Simulation summary

Q: What does GGA-PBEsol give for a neutral missing tungsten atom in TiWSi₂ (Pmm2, no. 25) (32-atom cell, from the pure elements)?
A: The formation energy is 1.81 eV.